Calculated properties

Task: estimate the LDA result for a neutral vacancy on the Ag sublattice in intermetallic BaMgAg [P4/nmm, no. 129] (24-atom simulation cell).
Answer: DOS near E_F (about ±0.4 eV) 0.718 states/eV per atom

Task: estimate the r2SCAN result for Ba3Dy2O5Cl2 [Fmmm, no. 69].
Answer: DOS near E_F (about ±0.4 eV) 0.178 states/eV per atom, electron spin polarization in an energy window around E_F -100 % and maximum atom-resolved spin moment 4.830 μB

Q: What does HSE06 give for a neutral Ru vacancy (14-fold site) in Ru3Ir2Cu2Al3 [P-1] (30-atom cell)?
A: The DOS near E_F (about ±0.4 eV) is 0.522 states/eV per atom.

Task: estimate the OFR2 result for P substituting for Te in V3Te2 (vanadium telluride) [I4/mmm, no. 139] (1 out of 10).
Answer: DOS near E_F (about ±0.4 eV) 0.747 states/eV per atom

Task: estimate the HSE06 result for V substituting for Nb (site 1 of 4) in Ta2Nb4As3P3 [Cm] (1 in 12).
Answer: DOS near E_F (about ±0.4 eV) 0.173 states/eV per atom

Task: estimate the r2SCAN result for a neutral In-on-La antisite in intermetallic La2Zn3InAl4 [P-4m2, no. 115] (30-atom simulation cell).
Answer: DOS near E_F (about ±0.4 eV) 0.295 states/eV per atom

Q: What does rVV10 give for LaIBr [P21/m, no. 11]?
A: The DOS near E_F (about ±0.4 eV) is 0.762 states/eV per atom, the modulus of rigidity (Hill average) is 8.20 GPa, the polycrystalline Young's modulus (Hill) is 21.60 GPa and the Poisson's ratio from the Hill-averaged bulk and shear moduli is 0.317.

Task: estimate the r²SCAN-L result for Ca substituting for Fe in L12 Ni3Fe [Pm-3m] (1 in 8).
Answer: DOS near E_F (about ±0.4 eV) 0.709 states/eV per atom, electron spin polarization in an energy window around E_F -56.05 %, net spin magnetic moment per cell 35.23 μB and maximum atom-resolved spin moment 2.949 μB

Task: estimate the BEEF-vdW result for a neutral vacancy on the Rh sublattice (6-fold site) in AgRh5Se8 (silver rhodium selenide) [I-4m2, no. 119] (28-atom simulation cell).
Answer: DOS near E_F (about ±0.4 eV) 0.562 states/eV per atom

Task: estimate the GAM result for Zr3Ti3Sn2Si (zirconium titanium tin silicide) [P-62m, no. 189].
Answer: DOS near E_F (about ±0.4 eV) 0.606 states/eV per atom

Task: estimate the TM result for CaLa2InO (calcium lanthanum indium oxide) [P4/mmm, no. 123].
Answer: DOS near E_F (about ±0.4 eV) 0.576 states/eV per atom

Q: What does HSEsol give for a neutral Al vacancy (8-fold site) in HfTiCo2Cu2Al2 [P-4m2] (32-atom cell)?
A: The DOS near E_F (about ±0.4 eV) is 0.556 states/eV per atom.

Task: estimate the r2SCAN result for a neutral vacancy on the Cu sublattice (next to 6 Co and 6 Cu) in intermetallic RuCo3Cu2 [Amm2, no. 38] (36-atom simulation cell).
Answer: DOS near E_F (about ±0.4 eV) 0.864 states/eV per atom, electron spin polarization in an energy window around E_F -42.52 %, net spin magnetic moment per cell 37.07 μB and maximum atom-resolved spin moment 2.013 μB

Task: estimate the r2SCAN result for Y substituting for Sc in ScRh3B4 (scandium rhodium boride) [P63/m, no. 176] (1 out of 4).
Answer: DOS near E_F (about ±0.4 eV) 0.172 states/eV per atom

Q: What does r2SCAN give for a neutral vacancy on the Hf sublattice in HfNi9Si2 (hafnium nickel silicide) [P4/mmm, no. 123] (48-atom simulation cell)?
A: The DOS near E_F (about ±0.4 eV) is 0.760 states/eV per atom.

Task: estimate the PBEsol result for intermetallic Sc4RuRh2Sn [R-3m, no. 166].
Answer: DOS near E_F (about ±0.4 eV) 0.500 states/eV per atom